- PtY2Sb [Amm2]: r²SCAN+rVV10 shortest Y–Pt distance 2.83 angstrom, shortest Pt–Sb distance 2.91 angstrom